At the HSE06-D3(BJ)//r2SCAN+rVV10 level, the reaction OH* + aniline → NHPh* + H2O on methylated amorphous SiO2 (a model of SiOCH), with 2.8 Si-CH3 and 1.4 OH per nm² (1.45 nm² cell) (remark: r2SCAN+rVV10 missed its lab check on barriers; one patch of a glass that a learned potential made; the slab may have a lower form) shows an activation barrier from the adsorbed state of 1.82 eV and a transition-state level, with the zero of energy at the separated reactants of 0.77 eV.

According to r2SCAN+rVV10, the etch step Br2(g) → Br (on its neighbour Si) + Br (on the site's own Si), with the surface's Si-Si parted (the first reaction of Br2 near the Si-Si back bond of (*Si)2(*SiH)SiH) on Si(100)(2×1)-H, one H atop each dimer atom (1.18 nm² cell) (remark: this method missed its lab check on barriers; another bond may react more easily) has an activation energy from the adsorbed state of 0.41 eV, a relative energy of the transition state, with the separated reactants as zero of 0.04 eV, an Eb,rev of 2.70 eV and a max_(i<j) (Ej − Ei) along the reaction path of 0.41 eV.